DFT results

BiInSe3 (R3m, No. 160), 2D sheet, thickness 1 layer | HSE06@PBE (remark: doubtful) | electron affinity: 4.37 eV
zinc-blende GaP(110) surface (F-43m, No. 216), 7.8 Å thick film | GGA-PBEsol | electron affinity: 4.18 eV; vs experiment: electron affinity 3.45 eV (single crystal, (110) face, cleaved surface, approximate preliminary value, photoemission)
Pb2ZrTiO6(010) surface (Amm2, No. 38), 4.0 Å thick film | r²SCAN | electron affinity: 3.44 eV
InGaSeTe, neutral selenium-on-tellurium antisite in a sheet, supercell of 36 atoms | PBE+D3(BJ) (remark: doubtful) | electron affinity: 4.37 eV
YScIn2N4 (Cm), (010) surface, 8.3 Å film | GGA-PBE | electron affinity: 3.78 eV
KAgSiO3(001) surface (C2/c, No. 15), 10.0 Å thick film | PBE+D3(BJ) | electron affinity: 1.73 eV
LaSi2TaO8(100) surface (I-4m2, No. 119), 10.3 Å thick film | GGA-PBE | electron affinity: 4.01 eV
Al2PN, 2D sheet | LDA | electron affinity: 3.83 eV
PtS2 (P-3m1, No. 164), 2D sheet, 2 layers thick | GGA-PBE | electron affinity: 4.54 eV
GaAlPSb (P3m1), (11-20) surface, 4.1 Å film | PBE+D3(BJ) | electron affinity: 3.85 eV
CsLuS2(11-20) surface (P63/mmc, No. 194), 9.9 Å thick film | LDA | electron affinity: 2.20 eV
Sr2MgWO6(100) surface (I4/m, No. 87), 11.3 Å thick film | GGA-PBE | electron affinity: 3.25 eV
Pt3S2Se4, 2D sheet | WC | electron affinity: 4.39 eV
diaspore (HAlO2) (Pnma, No. 62), (010) slab, 4.3 Å thick film | HSE06@PBE | electron affinity: 4.13 eV
Rb2ClBr (P4/mmm), (110) surface, 5.8 Å film | PBE0@PBE | electron affinity: 0.98 eV
KLuF4(11-20) surface (R-3m, No. 166), 3.9 Å thick film | HSE06@PBE | electron affinity: 1.11 eV
cubic SrCl2(110) surface, 12.2 Å thick film | GGA-PBE | electron affinity: 1.12 eV
Bi3SbSeTe5, 2D sheet | r²SCAN (remark: doubtful) | electron affinity: 4.53 eV
InBP2(11-20) surface (R3m, No. 160), 9.1 Å thick film | LDA | electron affinity: 4.74 eV
TiO2(010) surface (Pnma, No. 62), 7.5 Å thick film | GGA-PBE | electron affinity: 4.45 eV; vs experiment: TiO2 (phase not stated): electron affinity 4 eV
ordered SnS1.5Se0.5, 2D sheet | GGA-PBE | electron affinity: 5.35 eV
MoTe4Br (P-1, No. 2), 2D sheet, thickness 1 layer | HSE06@PBE | electron affinity: 3.81 eV
HfSSe (C2/m, No. 12), 2D sheet, 2 layers thick | PBE+D3(BJ) | electron affinity: 5.17 eV
Ga4AlP5 (R3m), (11-20) surface, 3.8 Å film | LDA | electron affinity: 3.83 eV
zinc-blende AlP (F-43m), (110) surface, 7.7 Å film | LDA | electron affinity: 4.49 eV
WTeS (C2/m, No. 12), 2D sheet, 2 layers thick | rev-vdW-DF2 | electron affinity: 3.92 eV
GaAl2N3(100) surface (Cmc21, No. 36), 14.1 Å thick film | HSE06@PBE | electron affinity: 2.72 eV
In4Al3GaSe4Te4, 2D sheet | PW91 (remark: doubtful) | electron affinity: 4.64 eV
Sn3PtS2Se6, 2D sheet | TPSS (remark: doubtful) | electron affinity: 4.91 eV
Tl3AsSe2S (Cm), (010) surface, 4.8 Å film | GGA-PBE | electron affinity: 2.56 eV
BiSbS3 (Pnma, No. 62), 2D sheet, thickness 1 layer | HSE06@PBE | electron affinity: 4.12 eV
wurtzite InN(10-10) surface (P63mc, No. 186), 6.1 Å thick film | r²SCAN | electron affinity: 4.49 eV; vs experiment: InN (P63mc): electron affinity 5.8 eV (approximate value)